Computed values

* KSr2OsTc2O9 (I4/mmm): DFT-HSE06 site magnetic moment (max.) 1.57 Bohr magnetons, spontaneous magnetization 0.00 T
* YCoC (Cmcm, #63): DFT-r2SCAN site magnetic moment (max.) 1.09 Bohr magnetons, spontaneous magnetization 0.29 T, spin polarization ratio at the Fermi energy (absolute value) 29 %, ferromagnetic stabilization energy relative to the lowest competing magnetic order 29.8 meV per magnetic atom
* Mn3Zn (Pmmn): DFT-r2SCAN site magnetic moment (max.) 3.82 Bohr magnetons, spontaneous magnetization 0.79 T, spin polarization ratio at the Fermi energy (absolute value) 13 %, ferromagnetic stabilization energy relative to the lowest competing magnetic order -178 meV per magnetic atom
* Ba₃FeWN₅ (Pnma, #62): DFT-r2SCAN site magnetic moment (max.) 1.87 Bohr magnetons, spontaneous magnetization 0.00 T, ferromagnetic stabilization energy relative to the lowest competing magnetic order -8 meV per magnetic atom